Simulation summary

1. cubic BiRuV (space group F4̄3m): WC average volume per atom 19.0 Å³/atom
2. LuMgNO (space group P4/mmm), +3% biaxial strain in the (110) plane: r2SCAN softest optical mode frequency at q = 0 (negative if unstable) -65.03 cm⁻¹